Computed values

Q: What does VASP (PBEsol) give for GaP containing 8×10¹⁶ zinc atoms/cm³ at a strain of +0.6%?
A: The binding energy is 49.1 meV, the rms radius r_rms is 2.31 nm and the carrier freeze-out temperature is 169 K.

Q: What does VASP (r2SCAN) give for +0.5%-strained InP with Be impurities at a density of 2×10¹⁴ cm⁻³?
A: The binding energy is 35.0 meV, the rms radius r_rms is 2.86 nm and the carrier freeze-out temperature is 55.8 K.

Q: What does VASP (PBEsol) give for silicon doped with phosphorus at a concentration of 3×10¹⁴ cm⁻³?
A: The binding energy is 36.6 meV, the rms radius r_rms is 3.11 nm and the carrier freeze-out temperature is 52.3 K.

Task: estimate the VASP (PBEsol) result for GaP containing 1×10¹⁶ magnesium atoms/cm³ at a strain of +0.6%.
Answer: binding energy 42.7 meV, rms radius r_rms 2.61 nm and carrier freeze-out temperature 108 K

Task: estimate the VASP (r2SCAN) result for Ga-doped Si (1×10¹⁶ cm⁻³) under a strain of +0.6%.
Answer: binding energy 39.3 meV, rms radius r_rms 2.68 nm and carrier freeze-out temperature 107 K

Q: What does VASP (r2SCAN) give for InP at strain ε = +0.6% (Zn content 4×10¹³ cm⁻³)?
A: The binding energy is 38.0 meV and the rms radius r_rms is 2.64 nm.

Task: estimate the VASP (PBEsol) result for InP with 1×10¹³ cm⁻³ Cd at +0.5% strain.
Answer: binding energy 37.3 meV, rms radius r_rms 2.76 nm and carrier freeze-out temperature 45.0 K

Q: What does effective-mass theory with HSE06 parameters and dopant level give for silicon containing 2×10¹³ aluminum atoms/cm³ and strained by +0.4%?
A: The binding energy is 42.6 meV.

Q: What does VASP (r2SCAN) give for Si doped with 4×10¹⁴ cm⁻³ B under +0.45% strain?
A: The binding energy is 34.1 meV, the rms radius r_rms is 3.07 nm and the carrier freeze-out temperature is 60.3 K.